Simulation summary

Task: estimate the WC result for cubic Ba2ScSnO6 in Fm-3m.
Answer: D(E) averaged from about 0.2 eV below to about 0.2 eV above E_F 0.781 states/eV per atom

Q: What does MACE-MPA-0 (machine-learned potential) give for Zn4AsPN6 in Cm?
A: The frequency of the lowest Γ-point optical mode (negative values denote imaginary frequencies) is 122.3 cm-1.

Task: estimate the PBEsol result for trigonal Hf3NbCN3 in P3m1.
Answer: V/N 11.4 Å^3/atom

Task: estimate the PET-OMat-S (machine-learned potential) result for Ag2SbAlTe4 in I-4 (remark: doubtful: the cell is unstable against strain in DFT).
Answer: C44 5.50 GPa, VRH Poisson's ratio 0.419, longitudinal sound velocity v_l (polycrystalline) 2.957 km s⁻¹, polycrystalline transverse sound velocity 1.103 km s⁻¹ and elastic-constant Debye temperature T_D 114.2 K